DFT results

* InGaZnO4 quenched into the amorphous state at 270 K ps⁻¹, O atom (bonded to 1 In and 2 Ga; 3.28 Å from the defect) at interstitial H (charge +1; as a hydroxyl; nearest metals Ga at 2.3 Å, Zn at 2.5 Å, Zn at 2.7 Å, In at 2.8 Å and In at 3.5 Å): DFT-r2SCAN (remark: such values missed their lab check; a learned potential made the glass; includes a lasting rearrangement of the glass) ¹⁷O NMR quadrupolar coupling parameter C_Q 4.42 MHz, electric field gradient asymmetry parameter 0.15